SrInAlSe4 in P4/nbm by PBEsol => formation energy per atom -1.12 eV/atom
monoclinic Cd7S4TeSe2 in #8 by SOGGA => harmonic average of the effective mass of holes over crystal directions 0.242 m0, alloy formation enthalpy from the Imm2 parent compounds Cd7S4Se3 and Cd7S4Te3 1.268 meV atom⁻¹
Na2Pt in Fm-3m by LC-ωPBE => computed minimum direct band gap 4.672 eV
Pt4InGa3Ge4 in P-43m by optB86b-vdW => computed band gap E_g 0.00 eV